* CaF2-type cobalt disilicide: DFT-r2SCAN magnetization M 0.00 μB per atom
* n = 3 Ruddlesden-Popper Ca4Ti3O10: r2SCAN+rVV10 magnetization M 0.00 μB per atom
* Cs2SnSe3 (space group C2/m, #12): r2SCAN+rVV10 magnetization M 0.00 μB per atom
* ZnFeCrO4 (space group Imma, #74): r2SCAN+rVV10 (remark: the magnetic order is undecided) magnetization M 0.29 μB per atom
* Pr17Dy6YO36 (space group P1): DFT-r2SCAN (remark: 4f moments left out) magnetization M 0.00 μB per atom
* LiCdInSe3 (space group Cm, #8): r2SCAN+rVV10 magnetization M 0.00 μB per atom
* Pb7MgSn8Te16 (space group Cm, #8): HSEsol magnetization M 0.00 μB per atom
* NaCaLuF6 (space group Imm2, #44): DFT-r2SCAN magnetization M 0.00 μB per atom
* AlB2-type ScB2 (space group P6/mmm): DFT-r2SCAN magnetization M 0.00 μB per atom
* Ga15AlN16 (space group Im-3m, #229): r2SCANh magnetization M 0.00 μB per atom
* MgP2 (space group Pna2_1, #33): DFT-r2SCAN magnetization M 0.00 μB per atom
* Cu8V7ReO32 (space group Cm): r2SCAN+U+rVV10 (remark: the magnetic order is undecided) magnetization M 0.04 μB per atom